Calculated properties

GaCr2VO6 (R3, #146) was studied in hybrid DFT (HSE06), where its calculated band gap Eg equals 3.1 eV.
Rb2Sr2(CO3)3 (I213, #199) was studied in DFT (r2SCAN), where its ratio of bulk to shear moduli (K/G) equals 2.27, its longitudinal sound velocity vL equals 4.47 km s⁻¹, its transverse sound velocity equals 2.36 km s⁻¹, its average acoustic velocity equals 2.64 km s⁻¹, its Debye temperature θD equals 319 K and its κ_min equals 0.85 W/mK.
Within r2SCAN+rVV10, BaLaNiS3 (Cmcm, #63) is found to have a separation of the two highest valence bands in the VBM spin channel of 0.03 eV.
Within DFT (r2SCAN), Ti4Fe5Al (P4/mmm, #123) is found to have a shear modulus of 117 GPa, a Young modulus of 295 GPa, a Poisson ratio of 0.26, a crystallographic density Dx of 6.65 g/cm³, a bulk modulus −V(∂P/∂V) of 205 GPa and a universal anisotropy factor AU of 0.28.